With HSE06, we obtain for CdHgZn₂TeSe₃ (#8) a formation energy per atom of -0.64 eV/atom. With PBEsol, we obtain for Ti₂HfCN₂ (#139) an elastic constant C33 of 644.1 GPa, an elastic constant C44 of 178.0 GPa, a Poisson's ratio (Voigt–Reuss–Hill average) of 0.212, a longitudinal acoustic velocity (polycrystalline average) of 8.004 km/s, a transverse elastic wave velocity in the polycrystal of 4.836 km/s and a θD from elastic constants of 730.3 K. With r²SCAN, we obtain for GaAlNSb (#9) a theoretical density of 5.370 g/cm3, a mean nearest-neighbour distance of 2.134 Å, a lattice parameter a of 7.508 Å, a length of lattice vector b of 7.498 Å, a c of 6.283 Å and a conventional unit cell angle β of 125.6 deg. With r²SCAN, we obtain for Mo2IrRh (I4/mmm) a computed band gap of 0.00 eV. With HSE06, we obtain for CsRbH₂S₂ (#6) (+0.75% biaxial strain in the (100) plane) a computed band gap of 4.12 eV. With PBEsol, we obtain for K₂RuO₂Cl₄ (#139) a volume of 23.2 A^3/atom. With HSE06, we obtain for PtAl₅ intermetallic (#164) a DOS within ~0.2 eV of EF of 0.282 states/eV per atom. Calculations on Ba₂CrSbO₆ (#225) (+1.5% biaxial strain in the (111) plane) with r2SCAN+SOC yield a maximum spin magnetic moment on a single atom of 2.811 μ_B and a maximum magnitude of the site-projected orbital moment of 0.035 μ_B.